According to r2SCAN + dilute-defect thermodynamics, an added Sc atom in ScAl (Pm-3m) (in an Al site, the original Al pushed off it) (remark: not checked against measurements; may not be converged with the cell's size; may depend on the cell's size; it's magnetic in only some functionals) has a low-temperature effective formation energy at exact stoichiometry of 4.18 eV.